formula, space group, theory, calculated VBM–CBM gap [eV], lab value
LuScO₃, "R3̄, #148", HSE06, 6.36, -
CrV₅F₂₄, "P1̄, #2", PBE0, 3.74, -
NaBiCd₄O₄(BO₃)₂, "Pnma, #62", HSE06, 2.12, -
GaSi₂O₄(AsO₄), "P3₂, #145", HSE06, 5.52, -
Ga4AlN5, I-4m2, an optimally tuned hybrid with spin-orbit coupling, 3.87, "Al0.2Ga0.8N (alloy, P63mc): optical gap 3.88 eV (film, 298 K, n-type, on sapphire, transmission cut-off near 320 nm, optical transmission)"
LiYH₄, "P2₁/m, #11", HSE06, 0.95, -
Tl₄RhRu₃O₁₄, "Pmma, #51", HSE06, 0.00, -
S₆O₁₇, "P1, #1", r2SCAN, 3.60, -
GeSi₈, "F4̄3m, #216", HSE06, 1.11, -
TiNb₂S₆, "P3̄m1, #164", vdW-DF3-opt2, 0.00, -
As₄O₈, "C2/c, #15", HSE06, 4.90, -
Sr₉In₂As₆Te₃, "Pmmn, #59", HSE06, 0.98, -